- CuSbO3F in #2: r2SCAN+U Vzz at the Cu nucleus -12.4 ×10²¹ V/m², copper electric field gradient (EFG) asymmetry parameter 0.19, magnitude of the Cu quadrupole coupling constant 65.9 MHz, highest NQR transition frequency for Cu 33.2 MHz, Vzz at the Sb nucleus -19.1 ×10²¹ V/m², antimony electric field gradient (EFG) asymmetry parameter 0.25
- Y2ZrS5 in #62: r2SCAN Vzz at the Y nucleus 3.58 ×10²¹ V/m², yttrium electric field gradient (EFG) asymmetry parameter 0.80, Vzz at the Zr nucleus 4.31 ×10²¹ V/m², zirconium electric field gradient (EFG) asymmetry parameter 0.97, magnitude of the Zr quadrupole coupling constant 18.3 MHz, highest NQR transition frequency for Zr 4.88 MHz
- CaMg6Cu6 in #71: r2SCAN Vzz at the Ca nucleus 0.50 ×10²¹ V/m², calcium electric field gradient (EFG) asymmetry parameter 0.99, magnitude of the Ca quadrupole coupling constant 0.496 MHz, highest NQR transition frequency for Ca 0.095 MHz
- Pd2Bi5 in C2/c: r2SCAN+rVV10 Vzz at the Pd nucleus -0.71 ×10²¹ V/m², palladium electric field gradient (EFG) asymmetry parameter 0.99, magnitude of the Pd quadrupole coupling constant 11.4 MHz, highest NQR transition frequency for Pd 3.01 MHz